## CaNb2Ru3 [P4/mmm, No. 123], Zr_Nb, 1 of 8 replaced
HSE results
electronic DOS in a window of about ±0.4 eV centered on the Fermi energy: 0.217 states/eV per atom

## HfZrMo4O16 [Pm, No. 6]
r²SCAN results
orientationally averaged effective hole mass (harmonic average): 2.818 m_0
excess enthalpy over a mechanical mixture of Pmn21 ZrMo2O8 and Pmn21 HfMo2O8: 0.084 meV atom⁻¹

## K2PtSb2 [Cmcm, No. 63]
HISS results
remark: doubtful
orientationally averaged effective hole mass (harmonic average): 0.310 m_0

## Fe2AgS3, (001) film, about 11 Å thick
GGA-PBEsol results
cell length a: 6.165 Å
unit cell dimension b: 6.239 Å
mean nearest-neighbour distance: 2.169 Å
z_max − z_min of the atomic positions: 9.313 Å

## SnGeO3 [R-3, No. 148], two-dimensional crystal, 1-layer
r2SCAN+rVV10 results
CBM depth below vacuum: 1.75 eV

## Sr2CaAg2 [P4/mbm, No. 127], V_Ca (q = 0), 30-atom host supercell
HSE results
electronic DOS in a window of about ±0.4 eV centered on the Fermi energy: 0.567 states/eV per atom

## Rh7Ni [Fm-3m, No. 225], V_Rh (q = 0) (next to 2 Ni and 10 Rh), 32-atom host supercell
r²SCAN results
remark: doubtful
net spin magnetization integrated over the cell: 11.65 μ_B

## HfZrTi2As2 [I4mm]
GGA-PBEsol results
second-order elastic constant C33: 286.7 GPa
second-order elastic constant C44: 74.28 GPa
Poisson's ratio (Voigt–Reuss–Hill average): 0.278
aggregate compressional wave velocity V_P: 5.538 km/s
shear sound speed (polycrystalline): 3.071 km/s
Debye temperature from elastic constants: 396.0 K

## ZrPtPdIn [F-43m, No. 216]
optB88-vdW results
electronic DOS in a window of about ±0.4 eV centered on the Fermi energy: 0.582 states/eV per atom

## Cs2UBr6 [Fm-3m], (111) surface, 6.4 Å film
rVV10+U results
largest on-site spin moment: 1.906 μ_B

## Sc2NiAg [P4/mmm], (110) surface, 9.0 Å film
DFT-LDA results
electronic DOS in a window of about ±0.2 eV centered on the Fermi energy: 0.907 states/eV per atom

## cadmium monoxide (CdO) [Pmmn, No. 59]
HSE results
calculated largest spacing between adjacent energy levels near the Fermi level: 1.262 eV
calculated E_LUMO − E_HOMO: 1.262 eV
expt.: CdO (phase not stated): band gap = 0.84 eV (low-temperature data where available)

## YbCoNiSi2 [F222, No. 22]
HSE results
remark: doubtful: it includes the strain energy of another functional's geometry
excess enthalpy over a mechanical mixture of I4/mmm YbNi2Si2 and I4/mmm YbCo2Si2: -27.08 meV atom⁻¹

## Hf3Ru2Pd [P4/mmm, No. 123]
r2SCAN+SOC results
electronic DOS in a window of about ±0.2 eV centered on the Fermi energy: 0.571 states/eV per atom

## Hf3ZrC2Sn2 [P3m1], (11-20) surface, 6.6 Å film
GGA-PBEsol results
specific surface energy: 2.28 J/m2

## Ti2RhPdGa2 [P-6m2, No. 187], Rh_Ga (q = 0) (next to 3 Pd, 2 Rh and 6 Ti), 36-atom supercell, elemental reference states
r²SCAN results
energy of formation: 0.30 eV